Calculations on ordered Cd0.5Zn0.5Se [P3m1] (carriers: electrons) with PBEsol, with HSE06's band energies yield an acoustic phonon contribution to electron resistivity (to the nearest 5%) of 5 % and an electron density-of-states effective mass (HSE06) of 0.13 m0.